Computed values

Sc2Fe3Cu (P63/mmc) by DFT-r2SCAN -> resistivity times mean free path along worst axis 18.4 ×10⁻¹⁶ Ω m², spin polarisation of current 45 %